Task: estimate the HSE06 hybrid DFT result for Cu<sub>3</sub>RhPt<sub>2</sub> (space group P4/mmm, No. 123).
Answer: magnetic moment 0.25 μB/atom

Q: What does rVV10 give for HfV3S3Se5 (space group P3m1) (on the lattice of HfSn3S3Se5)?
A: The magnetic moment is 0.27 μB/atom.

Task: estimate the r2SCAN meta-GGA result for Mn<sub>4</sub>PdCo<sub>3</sub> (space group Im-3m, No. 229) (on the lattice of Co3NiMn4).
Answer: magnetic moment 2.14 μB/atom

Q: What does TM give for CaMn2As2 (space group P-3m1) (+2% biaxial strain in the (0001) plane) (remark: not the ground state)?
A: The magnetic moment is 1.12 μB/atom.

Task: estimate the SOGGA result for Re<sub>2</sub>Fe<sub>2</sub>TiSc (space group Imm2, No. 44).
Answer: magnetic moment 0.45 μB/atom

Q: What does DFT-LDA give for D022-GaMn<sub>3</sub>?
A: The magnetic moment is 0.46 μB/atom.
Experiment gives GaMn3 (I4/mmm) a saturation moment per atom of 0.1 μB (D0_22).

Task: estimate the PBEsol+SOC result for Cu<sub>3</sub>Zr<sub>2</sub>Si (space group R-3m, No. 166) (on the lattice of Zr2Rh3Si) (remark: doubtful: a missing or small moment may come from starting with too little spin, or none).
Answer: magnetic moment 0.00 μB/atom

Task: estimate the optPBE-vdW result for Al<sub>2</sub>ZnCr (space group I-4m2, No. 119) (on the lattice of WZnAl2).
Answer: magnetic moment 0.40 μB/atom

Task: estimate the optB88-vdW result for Ti2FeIr2PtAl2 (space group P-4m2).
Answer: magnetic moment 0.06 μB/atom

Task: estimate the B3LYP result for alpha-AuO<sub>2</sub>F<sub>6</sub> (at 4 GPa).
Answer: magnetic moment 0.11 μB/atom

Task: estimate the MS-B86bl result for Mn2FeIn (space group F-43m) (remark: not the ground state).
Answer: magnetic moment 2.53 μB/atom

Task: estimate the r2SCAN meta-GGA result for FeCu<sub>2</sub>Br<sub>4</sub> (space group I-42m, No. 121).
Answer: magnetic moment 0.00 μB/atom

Q: What does optPBE-vdW give for SnPtMn<sub>2</sub> (space group F-43m, No. 216) (remark: not the ground state)?
A: The magnetic moment is 1.73 μB/atom.

Task: estimate the SCAN+rVV10 result for PtIrCaO<sub>6</sub> (space group P312, No. 149).
Answer: magnetic moment 0.33 μB/atom

Q: What does LAK give for MoLa<sub>3</sub>O<sub>6</sub> (space group R-3, No. 148) (remark: not the ground state)?
A: The magnetic moment is 0.30 μB/atom.

Task: estimate the N12 result for Fe2Al3 (space group I4/mmm).
Answer: magnetic moment 0.00 μB/atom

Task: estimate the HSE06 hybrid DFT result for SnCr<sub>2</sub>MgO<sub>6</sub> (space group R3, No. 146).
Answer: magnetic moment 0.60 μB/atom

Q: What does GGA-PBEsol give for CoRh<sub>2</sub>Mo<sub>3</sub> (space group P-6m2, No. 187) (at 4 GPa)?
A: The magnetic moment is 0.06 μB/atom.

Q: What does HSE06 hybrid DFT give for Ir<sub>10</sub>ReMn (space group C2/m, No. 12)?
A: The magnetic moment is 0.28 μB/atom.

Q: What does vdW-DF give for VTaHf<sub>2</sub>S<sub>4</sub>Se<sub>4</sub> (space group C2/m, No. 12)?
A: The magnetic moment is 0.16 μB/atom.

Q: What does optB88-vdW give for TiVO3 (space group R3c) (remark: not the ground state)?
A: The magnetic moment is 0.48 μB/atom.

Task: estimate the DFT-LDA result for ZrV<sub>2</sub>S<sub>5</sub>Te (space group P3m1, No. 156) (on the lattice of V2MoS5Te).
Answer: magnetic moment 0.13 μB/atom

Q: What does HSE06 hybrid DFT give for CrRbSe<sub>2</sub> (space group R3m, No. 160)?
A: The magnetic moment is 0.75 μB/atom.

Q: What does AM05 give for ZnMnGe (space group I4/mmm, No. 139)?
A: The magnetic moment is 0.74 μB/atom.